First-principles data

Task: estimate the r²SCAN+rVV10 result for monoclinic TaNbW2Se7Te [Cm] (remark: doubtful: it includes the strain energy of another functional's geometry).
Answer: heat of formation -0.68 eV per atom

Task: estimate the DFT (PBEsol) result for orthorhombic CoNi4Al3Si2 [Amm2].
Answer: heat of formation -0.62 eV per atom

Q: What does PET-OMat-S (machine-learned potential) give for chalcopyrite CuGaS2?
A: The heat of formation is -0.58 eV per atom.

Q: What does PBE+D3(BJ) give for rhombohedral SnZnSe2 [R3m]?
A: The heat of formation is -0.40 eV per atom.

Q: What does revPBE give for orthorhombic CdZn2O3 [Imm2] (remark: doubtful: it includes the strain energy of another functional's geometry)?
A: The heat of formation is -1.16 eV per atom.

Task: estimate the PBEsol+D3 result for triclinic GaBAl10N12 [P1] (remark: doubtful: it includes the strain energy of another functional's geometry).
Answer: heat of formation -1.55 eV per atom

Task: estimate the r²SCAN+D3(BJ) result for monoclinic AsP [C2] (remark: doubtful: it includes the strain energy of another functional's geometry).
Answer: heat of formation 0.05 eV per atom

Q: What does DFT (PBEsol) give for FeCoNi2 [Pmmm]?
A: The heat of formation is -0.03 eV per atom.

Task: estimate the PET-OMAD-S (machine-learned potential) result for orthorhombic HfTiSi4 [Amm2].
Answer: heat of formation -0.66 eV per atom

Task: estimate the DFT (PBEsol) result for orthorhombic WPtNi [Imm2].
Answer: heat of formation -0.25 eV per atom

As measured, BN (hexagonal, P63/mmc) has a formation enthalpy of -254.4 kJ/mol (298 K).
Q: What does PET-MAD-S 1.6 (machine-learned potential) give for orthorhombic BN [Fmm2] (remark: doubtful: it includes the strain energy of another functional's geometry)?
A: The heat of formation is -1.41 eV per atom.

Q: What does PET-OMat-S (machine-learned potential) give for Sn3SiGe3C [R3m]?
A: The heat of formation is 0.33 eV per atom.

Q: What does DFT (PBEsol) give for TiAl4 [C2/m] (remark: doubtful: it includes the strain energy of another functional's geometry)?
A: The heat of formation is -0.19 eV per atom.

Q: What does r2SCAN meta-GGA give for orthorhombic Cs3V2CrF12 [Amm2] (remark: doubtful: it includes the strain energy of another functional's geometry)?
A: The heat of formation is -3.21 eV per atom.

In the lab, SiO2 (c II, P3121) shows a formation enthalpy of -910.7 kJ/mol (298.15 K, crystalline form stable below 848 K).
Q: What does DFT (PBEsol) give for alpha-PbO2-type SiO2?
A: The heat of formation is -2.73 eV per atom.

Q: What does DFT (PBEsol) give for monoclinic Ga2AlIn3P4As2 [Cm]?
A: The heat of formation is -0.29 eV per atom.